According to DFT-PBEsol, La<sub>3</sub>Al<sub>3</sub>N<sub>2</sub>O<sub>6</sub> [Cm] has a hole mass (harmonic mean over directions) of 3.692 m_e.

At the DFT-HSE06 level, Sc<sub>2</sub>Mn<sub>2</sub>N<sub>3</sub>Cl<sub>3</sub> [P-6m2] shows a net moment of 0.72 μB per atom.